Computed values

cubic Y3Mg3C (Fd-3m, No. 227); DFT (r2SCAN); Im ε_inter at ħω = 3 eV: 8.4; Im ε_inter at ħω = 5 eV: 4.5
orthorhombic MgIrSi (Pnma, No. 62); DFT (r2SCAN); Im ε_inter at ħω = 0.5 eV: 35; Im ε_inter at ħω = 0.75 eV: 28; Im ε_inter at ħω = 1 eV: 15; Im ε_inter at ħω = 1.25 eV: 12; Im ε_inter at ħω = 1.5 eV: 15; Im ε_inter at ħω = 2 eV: 19
orthorhombic BaCaAg3 (Cmcm, No. 63); DFT (r2SCAN); Im ε_inter at ħω = 0.5 eV: 48; Im ε_inter at ħω = 0.75 eV: 31; Im ε_inter at ħω = 1 eV: 26; Im ε_inter at ħω = 1.25 eV: 22; Im ε_inter at ħω = 1.5 eV: 21; Im ε_inter at ħω = 2 eV: 8.8
cubic TaWMoMn (F-43m, No. 216); DFT (r2SCAN); Im ε_inter at ħω = 3 eV: 28; Im ε_inter at ħω = 5 eV: 17
hexagonal Hf3NiPd2Al3 (P-62m, No. 189); DFT (r2SCAN); Im ε_inter at ħω = 0.5 eV: 9.7; Im ε_inter at ħω = 0.75 eV: 32; Im ε_inter at ħω = 1 eV: 38; Im ε_inter at ħω = 1.25 eV: 35; Im ε_inter at ħω = 1.5 eV: 30; Im ε_inter at ħω = 2 eV: 26
tetragonal La4ScGa5 (P4/mmm, No. 123); DFT (r2SCAN); Im ε_inter at ħω = 3 eV: 12; Im ε_inter at ħω = 5 eV: 6.8
orthorhombic Zr3Nb (Cmcm, No. 63); DFT (r2SCAN); Im ε_inter at ħω = 3 eV: 19; Im ε_inter at ħω = 5 eV: 8.9
orthorhombic Mg4NiIn (Immm, No. 71); DFT (r2SCAN); Im ε_inter at ħω = 3 eV: 9.6; Im ε_inter at ħω = 5 eV: 2.1
orthorhombic Cu7Zn2Ga2 (Imm2, No. 44); DFT (r2SCAN); Im ε_inter at ħω = 3 eV: 11; Im ε_inter at ħω = 5 eV: 6.0
monoclinic PdAu3Ga2 (C2/m, No. 12); DFT (r2SCAN); Im ε_inter at ħω = 0.5 eV: 100; Im ε_inter at ħω = 0.75 eV: 62; Im ε_inter at ħω = 1 eV: 47; Im ε_inter at ħω = 1.25 eV: 36; Im ε_inter at ħω = 1.5 eV: 28; Im ε_inter at ħω = 2 eV: 16
Sc6Ge2BiTe3 (C2/m); DFT (r2SCAN); Im ε_inter at ħω = 0.5 eV: 0.73; Im ε_inter at ħω = 0.75 eV: 2.8; Im ε_inter at ħω = 1 eV: 7.7; Im ε_inter at ħω = 1.25 eV: 12; Im ε_inter at ħω = 1.5 eV: 16; Im ε_inter at ħω = 2 eV: 13
Fe3Ni (I4/mmm); DFT (r2SCAN); Im ε_inter at ħω = 0.5 eV: 43; Im ε_inter at ħω = 0.75 eV: 28; Im ε_inter at ħω = 1 eV: 22; Im ε_inter at ħω = 1.25 eV: 21; Im ε_inter at ħω = 1.5 eV: 20; Im ε_inter at ħω = 2 eV: 19
orthorhombic Y2MgRh2 (Immm, No. 71); DFT (r2SCAN); Im ε_inter at ħω = 3 eV: 17; Im ε_inter at ħω = 5 eV: 7.1
Sc2RuGe (P4/mmm); DFT (r2SCAN); Im ε_inter at ħω = 0.5 eV: 24; Im ε_inter at ħω = 0.75 eV: 29; Im ε_inter at ħω = 1 eV: 29; Im ε_inter at ħω = 1.25 eV: 31; Im ε_inter at ħω = 1.5 eV: 26; Im ε_inter at ħω = 2 eV: 19
orthorhombic Y4AuInO (Cmcm, No. 63); DFT (r2SCAN); Im ε_inter at ħω = 3 eV: 7.3; Im ε_inter at ħω = 5 eV: 4.9
hexagonal ZrTe2 (P63mc, No. 186); r²SCAN+rVV10; Im ε_inter at ħω = 3 eV: 5.6; Im ε_inter at ħω = 5 eV: 9.1